Simulation summary

Rh_Si in zircon (ZrSiO₄) was studied in DD-RSH-CAM (remark: the carriers may be the host's own; a charge may not be stable; a further charge may be stable), where its lowest stable defect charge state equals -5 e. Ti_Si in alpha-Si₃N₄ (on the 6c site with 4 N neighbours at a mean 1.74 Å) was studied in r2SCAN with HSE06 band edges (remark: a charge may not be stable; the carriers may be the host's own; this method missed its lab check), where its lowest stable defect charge state equals -3 e. Re_Ti in cubic SrTiO₃ (space group Pm3̄m) was studied in r2SCAN with HSE06 band edges (remark: a charge may not be stable; a further charge may be stable), where its lowest stable defect charge state equals -3 e. K_In in ordered In₀.₇₅Al₀.₂₅As (space group P4̄3m) (an ordered alloy) was studied in HSE06 (remark: a further charge may be stable; a charge may not be stable), where its lowest stable defect charge state equals -2 e. Nᵢ in α-Bi₂Te₃ was studied in HSE06 (remark: a lower state may be missing; a further charge may be stable; this method missed its lab check), where its lowest stable defect charge state equals -1 e. Sb_C in Si₂CN₄ (space group Aea2) was studied in r2SCAN with HSE06 band edges (remark: the carriers may be the host's own; a charge may not be stable; this method missed its lab check), where its lowest stable defect charge state equals -3 e. Within r2SCAN with HSE06 band edges, Pt_B in c-BP is found to have a lowest stable defect charge state of -1 e. Within r2SCAN+rVV10 with HSE06 band edges, Re_Pb in galena (PbS) (remark: a lower state may be missing; a further charge may be stable; this method missed its lab check) is found to have a lowest stable defect charge state of 1 e. Within DD-RSH-CAM, Bi_S in ordered GeSe₀.₂₅S₀.₇₅ (space group P1̄) (an ordered alloy, on the 2i site with 3 Ge neighbours at a mean 2.43 Å) (remark: a further charge may be stable; this method missed its lab check) is found to have a lowest stable defect charge state of -1 e. Within DD-RSH-CAM, interstitial Ni in YAG (Y3Al5O12) (space group Ia-3d) (remark: a lower state may be missing; a further charge may be stable; this method missed its lab check) is found to have a lowest stable defect charge state of 0.00 e. Within DD-RSH-CAM, Mn_Ge in quartz-type GeO₂ (remark: this method missed its lab check) is found to have a lowest stable defect charge state of -2 e. Pb_Ta in Ta₃N₅ (space group Cmcm) (on the 8f site with 6 N neighbours at a mean 2.09 Å) was studied in DD-RSH-CAM (remark: a charge may not be stable; this method missed its lab check), where its lowest stable defect charge state equals -3 e. Within DD-RSH-CAM, Cᵢ in luzonite Ga₀.₇₅Al₀.₂₅As (space group P4̄3m) (an ordered alloy) (remark: a lower state may be missing; a charge may not be stable; this method missed its lab check) is found to have a lowest stable defect charge state of -2 e. Within r2SCAN with HSE06 band edges, C_Al in ordered In₀.₂₅Al₀.₇₅As (space group P4̄3m) (an ordered alloy) (remark: a charge may not be stable; this method missed its lab check) is found to have a lowest stable defect charge state of -2 e.